At the r2SCAN+rVV10 level, monoclinic CsHIBr (Pm, no. 6) shows an electrons per atom (filled shells, Br 4p) of 5.4 and a band centre from the valence band top (filled shells, Br 4p) of -1.94 eV.
At the r²SCAN level, monoclinic RuLa4Sb (P2_1/m, no. 11) shows an electrons per atom (filled shells, La 5d) of 2.1, a band centre from the Fermi level (filled shells, La 5d) of -1.73 eV, an electrons per atom (filled shells, La 4f) of 0.2, a band centre from the Fermi level (filled shells, La 4f) of -1.70 eV, an electrons per atom (filled shells, Ru 4d) of 7.3 and a band centre from the Fermi level (filled shells, Ru 4d) of -2.24 eV.
According to r2SCAN+rVV10, monoclinic Sr3OTe2 (C2/c, no. 15) has an electrons per atom (filled shells, O 2p) of 5.4, a band centre from the valence band top (filled shells, O 2p) of -1.77 eV, an electrons per atom (filled shells, Te 5s) of 1.9, a band centre from the valence band top (filled shells, Te 5s) of -9.56 eV, an electrons per atom (filled shells, Te 5p) of 5.4 and a band centre from the valence band top (filled shells, Te 5p) of -1.13 eV.
According to r²SCAN, La2Ni3RuSi4 (P-4m2) has an electrons per atom (filled shells, Ru 4d) of 7.5, a band centre from the Fermi level (filled shells, Ru 4d) of -2.71 eV, an electrons per atom (filled shells, Si 3p) of 2.9 and a band centre from the Fermi level (filled shells, Si 3p) of -3.40 eV.
According to r²SCAN, orthorhombic In5CuPtBa (Imm2, no. 44) has an electrons per atom (filled shells, Ba 5p) of 6.0, a band centre from the Fermi level (filled shells, Ba 5p) of -13.94 eV, an electrons per atom (filled shells, Pt 5d) of 9.1, a band centre from the Fermi level (filled shells, Pt 5d) of -3.49 eV, an electrons per atom (filled shells, Cu 3d) of 9.7 and a band centre from the Fermi level (filled shells, Cu 3d) of -3.41 eV.
According to r²SCAN, trigonal ordered Hf0.5Ti1.5N (P-3m1, no. 164) has an electrons per atom (filled shells, Hf 5d) of 2.8, a band centre from the Fermi level (filled shells, Hf 5d) of -2.25 eV, an electrons per atom (filled shells, Ti 3d) of 2.7, a band centre from the Fermi level (filled shells, Ti 3d) of -1.90 eV, an electrons per atom (filled shells, N 2p) of 4.1 and a band centre from the Fermi level (filled shells, N 2p) of -5.24 eV.
According to r2SCAN+rVV10, CoAuSb6 (C2/m) has an electrons per atom (filled shells, Co 3d) of 8.0, a band centre from the Fermi level (filled shells, Co 3d) of -2.12 eV, an electrons per atom (filled shells, Au 5d) of 9.5, a band centre from the Fermi level (filled shells, Au 5d) of -5.72 eV, an electrons per atom (filled shells, Sb 5s) of 1.8 and a band centre from the Fermi level (filled shells, Sb 5s) of -9.68 eV.
According to r²SCAN, LuCoSi (Pnma) has an electrons per atom (filled shells, Lu 5d) of 2.4, a band centre from the Fermi level (filled shells, Lu 5d) of -2.84 eV, an electrons per atom (filled shells, Lu 4f) of 14, a band centre from the Fermi level (filled shells, Lu 4f) of -4.27 eV, an electrons per atom (filled shells, Co 3d) of 7.9 and a band centre from the Fermi level (filled shells, Co 3d) of -1.83 eV.
According to r²SCAN, trigonal ZrTlLiF6 (P-31c, no. 163) has an electrons per atom (filled shells, Tl 6s) of 1.9, a band centre from the valence band top (filled shells, Tl 6s) of -1.21 eV, an electrons per atom (filled shells, Tl 6p) of 0.3, a band centre from the valence band top (filled shells, Tl 6p) of -3.05 eV, an electrons per atom (filled shells, Zr 4d) of 1.5 and a band centre from the valence band top (filled shells, Zr 4d) of -3.79 eV.
According to r²SCAN, trigonal CeKRbF6 (P-31c, no. 163) has an electrons per atom (filled shells, Ce 4f) of 0.8, a band centre from the valence band top (filled shells, Ce 4f) of -0.62 eV, an electrons per atom (filled shells, F 2p) of 5.5 and a band centre from the valence band top (filled shells, F 2p) of -0.76 eV.
At the r²SCAN level, rhombohedral BaPdP2O8 (R-3, no. 148) shows an electrons per atom (filled shells, Ba 5p) of 6.0, a band centre from the valence band top (filled shells, Ba 5p) of -10.23 eV, an electrons per atom (filled shells, Pd 4d) of 7.8, a band centre from the valence band top (filled shells, Pd 4d) of -3.54 eV, an electrons per atom (filled shells, P 3p) of 1.1 and a band centre from the valence band top (filled shells, P 3p) of -4.98 eV.
At the r²SCAN level, rhombohedral Co3Sc4 (R-3m, no. 166) shows an electrons per atom (filled shells, Sc 3d) of 2.0, a band centre from the Fermi level (filled shells, Sc 3d) of -1.46 eV, an electrons per atom (filled shells, Co 3d) of 8.0 and a band centre from the Fermi level (filled shells, Co 3d) of -1.54 eV.